Computed values

compound & case & functional & remark & result \\
\hline
a-InGaZnO (In:Ga:Zn = 2:1:1) & Ga atom (bonded to 4 O at 1.80 to 1.90 Å), quenched sample no. 5, free of defects & r²SCAN & such values missed their lab check; a learned potential made the glass & nuclear quadrupole coupling constant C_Q of ⁷¹Ga 25.0 MHz; asymmetry parameter of the nuclear quadrupole interaction 0.17 \\
am-InGaZnO4 & Ga atom (bonded to 4 O at 1.79 to 1.94 Å), quenched sample no. 5, free of defects & LAK on r2SCAN geometries & such values missed their lab check; a learned potential made the glass & nuclear quadrupole coupling constant C_Q of ⁷¹Ga 25.0 MHz \\
a-InGaZnO (In:Ga:Zn = 1:3:2) & Ga atom (bonded to 5 O at 1.86 to 2.08 Å), quenched sample no. 5, free of defects & r²SCAN & such values missed their lab check; a learned potential made the glass & nuclear quadrupole coupling constant C_Q of ⁷¹Ga 11.8 MHz; asymmetry parameter of the nuclear quadrupole interaction 0.66 \\
amorphous In-Ga-Zn oxide (In:Ga:Zn = 1:4:1) & Ga atom (bonded to 5 O at 1.85 to 2.04 Å), defect-free, quenched sample 1 & r²SCAN & such values missed their lab check; a learned potential made the glass & nuclear quadrupole coupling constant C_Q of ⁷¹Ga -19.8 MHz; asymmetry parameter of the nuclear quadrupole interaction 0.53 \\
a-InGaZnO (In:Ga:Zn = 3:1:1) & Ga atom (bonded to 5 O at 1.90 to 2.05 Å), quenched sample no. 1, free of defects & r²SCAN & such values missed their lab check; a learned potential made the glass & nuclear quadrupole coupling constant C_Q of ⁷¹Ga 16.1 MHz; asymmetry parameter of the nuclear quadrupole interaction 0.11 \\
a-InGaZnO (In:Ga:Zn = 2:1:3) & Ga atom (with a share of the trapped electrons; neighbours O at 1.80, 1.88 and 1.91 Å; nearest metal In at 2.87 Å; 1.67 Å from the defect) at an O vacancy (charge 0; the missing O was bonded to 2 In, 1 Ga and 1 Zn; nearest metals Ga at 1.7 Å, In at 2.1 Å, In at 2.4 Å, Zn at 2.7 Å and Zn at 2.9 Å) & r²SCAN & such values missed their lab check; a learned potential made the glass; it may ionize in a larger cell & nuclear quadrupole coupling constant C_Q of ⁷¹Ga -13.8 MHz; asymmetry parameter of the nuclear quadrupole interaction 0.29 \\
a-InGaZnO (In:Ga:Zn = 1:2:1) & Ga atom (bonded to 4 O; 3.85 Å from the defect) at an O vacancy (charge 0; the missing O was bonded to 1 In, 2 Ga and 1 Zn; nearest metals Ga at 1.6 Å, In at 1.7 Å, Ga at 2.1 Å, Zn at 2.5 Å and Zn at 3.6 Å) & HSE06 on r2SCAN geometries & such values missed their lab check; a learned potential made the glass & nuclear quadrupole coupling constant C_Q of ⁷¹Ga -9.0 MHz \\
am-Ga2O3 & Ga atom (bonded to 5 O; 3.46 Å from the defect) at interstitial H (charge -1; as H on metal; nearest metals Ga at 1.6 Å, Ga at 2.8 Å, Ga at 2.9 Å, Ga at 3.0 Å and Ga at 3.2 Å) & LAK on r2SCAN geometries & such values missed their lab check; a learned potential made the glass; usually not the lowest form at this charge & nuclear quadrupole coupling constant C_Q of ⁷¹Ga 13.1 MHz \\
amorphous In-Ga-Zn oxide (In:Ga:Zn = 3:2:1) & Ga atom (neighbours O at 1.82, 1.85, 1.85 and 1.86 Å; nearest metal Ga at 2.90 Å; 2.41 Å from the defect) at interstitial H (charge +1; as a hydroxyl; nearest metals Ga at 2.4 Å, Zn at 2.5 Å, Ga at 3.1 Å, In at 3.2 Å and Zn at 3.7 Å) & HSE06 on r2SCAN geometries & such values missed their lab check; a learned potential made the glass & nuclear quadrupole coupling constant C_Q of ⁷¹Ga 18.9 MHz; asymmetry parameter of the nuclear quadrupole interaction 0.41 \\
a-InGaZnO (In:Ga:Zn = 2:3:1) & Ga atom (bonded to 5 O; 2.85 Å from the defect) at an O vacancy holding one H (charge -1; as H on metal; the missing O was bonded to 1 In and 2 Ga; nearest metals Ga at 1.8 Å, Ga at 1.8 Å, In at 2.1 Å, Ga at 3.6 Å and Ga at 3.6 Å) & r²SCAN & such values missed their lab check; a learned potential made the glass; it may ionize in a larger cell; metals trap two of the electrons, and in HSE06 such forms are almost never as stable as charge +1 & nuclear quadrupole coupling constant C_Q of ⁷¹Ga 8.7 MHz; asymmetry parameter of the nuclear quadrupole interaction 0.28 \\
amorphous In-Ga-Zn oxide (In:Ga:Zn = 2:1:2) & Ga atom (bonded to 5 O; 3.91 Å from the defect) at an O vacancy (charge 0; the missing O was bonded to 1 In, 1 Ga and 1 Zn; nearest metals Zn at 1.7 Å, In at 1.8 Å, Ga at 2.4 Å, Zn at 2.9 Å and In at 3.2 Å) & r²SCAN & such values missed their lab check; a learned potential made the glass & nuclear quadrupole coupling constant C_Q of ⁷¹Ga -17.6 MHz; asymmetry parameter of the nuclear quadrupole interaction 0.30 \\
amorphous indium gallium oxide with an atomic In:Ga ratio of 1:5 & Ga atom (bonded to 4 O; 2.72 Å from the defect) at interstitial H (charge -1; as a hydroxyl; nearest metals Ga at 2.5 Å, In at 2.6 Å, Ga at 2.7 Å, Ga at 3.0 Å and Ga at 3.1 Å) & r²SCAN & such values missed their lab check; a learned potential made the glass; metals trap two of the electrons, and in HSE06 such forms are almost never as stable as charge +1 & nuclear quadrupole coupling constant C_Q of ⁷¹Ga 12.0 MHz; asymmetry parameter of the nuclear quadrupole interaction 0.62 \\
amorphous In-Ga-Zn oxide (In:Ga:Zn = 3:1:2) & Ga atom (bonded to 4 O; 3.61 Å from the defect) at interstitial H (charge -1; as H on metal; nearest metals In at 1.7 Å, In at 3.1 Å, In at 3.3 Å, Ga at 3.6 Å and Zn at 3.7 Å) & HSE06 on r2SCAN geometries & such values missed their lab check; a learned potential made the glass; usually not the lowest form at this charge & nuclear quadrupole coupling constant C_Q of ⁷¹Ga -10.6 MHz \\
a-InGaZnO (In:Ga:Zn = 4:2:3) & Ga atom (bonded to 4 O; 3.18 Å from the defect) at an O vacancy holding one H (charge +1; as H on metal; the missing O was bonded to 2 In and 1 Ga; nearest metals Ga at 1.6 Å, In at 2.1 Å, In at 2.9 Å, In at 3.1 Å and Ga at 3.2 Å) & LAK on r2SCAN geometries & such values missed their lab check; a learned potential made the glass & nuclear quadrupole coupling constant C_Q of ⁷¹Ga 14.8 MHz \\
a-InGaZnO (In:Ga:Zn = 1:1:2) & Ga atom (bonded to 4 O; 3.03 Å from the defect) at interstitial H (charge -1; as a hydroxyl; nearest metals Ga at 2.5 Å, Zn at 2.8 Å, In at 2.9 Å, Ga at 3.0 Å and Zn at 3.3 Å) & LAK on r2SCAN geometries & such values missed their lab check; a learned potential made the glass; metals trap two of the electrons, and in HSE06 such forms are almost never as stable as charge +1; includes a lasting rearrangement of the glass & nuclear quadrupole coupling constant C_Q of ⁷¹Ga -13.0 MHz \\